First-principles data

Experiment gives CuO (monoclinic, C2/c) an ionisation energy of 5.42 eV.
Task: estimate the r²SCAN result for CuO (112) (space group P4₂/mmc, tetragonal) (CuO-terminated, with CuO beneath, from the bulk band edges).
Answer: ionization potential 5.14 eV

When CuSbS2 (Pnma) is measured, the ionisation energy is 4.98 eV (surface cleaned in vacuo, no thermal treatment, Sb- and S-rich surface, XPS).
Q: What does r²SCAN+rVV10 give for chalcostibite CuSbS₂ (001) (CuS-terminated, with S beneath, from the bulk band edges)?
A: The ionization potential is 5.26 eV.

Q: What does r²SCAN+rVV10 give for HgBeTe₂ (101) (space group I4̄2d, tetragonal) (terminated by half a plane of Te, with Hg beneath, from the bulk band edges)?
A: The ionization potential is 5.48 eV.

Q: What does HSE06 give for VSbO₄ (110) (space group I4₁md, tetragonal) (terminated by 2 O, with VSb beneath, from the bulk band edges)?
A: The ionization potential is 7.43 eV.